DFT results

In experiments on BiAlO3 (perovskite, R3c), the density is 8.201 g/cm³ (from unit-cell volume). Within r2SCAN+rVV10, BiAlO₃ [No. 148] is found to have a shear modulus of 36.5 GPa, a Young's modulus of 88.2 GPa, a Poisson ratio of 0.21, a density of 6.70 g/cm³, a hydrostatic bulk modulus of 24.8 GPa and a universal anisotropy index of 6.5.
Ta6NbRu5 [Immm] was studied in r2SCAN (remark: metallic, and in good metals electrons carry most of the heat), where its bulk over shear modulus equals 2.77, its longitudinal sound speed equals 5.10 km/s, its transverse sound speed equals 2.52 km/s, its mean sound speed equals 2.83 km/s, its Debye temperature equals 334 K and its minimum lattice thermal conductivity equals 0.89 W/(m K).
CaNi₅As₂ [No. 71] was studied in r2SCAN, where its states at the Fermi level per eV per atom of its element (Ca 3d) equals 0.21, its states at the Fermi level per eV per atom of its element (Ni 3d) equals 0.75, its states at the Fermi level per eV per atom of its element (As 4s) equals 0.030 and its states at the Fermi level per eV per atom of its element (As 4p) equals 0.39.
Within r2SCAN, MgAlF₆ [No. 225] is found to have an interband ε2 (0.5 eV) of 3.2, an interband ε2 (0.75 eV) of 1.9, an interband ε2 (1 eV) of 0.36, an interband ε2 (1.25 eV) of 0.19, an interband ε2 (1.5 eV) of 0.05 and an interband ε2 (2 eV) of 0.28.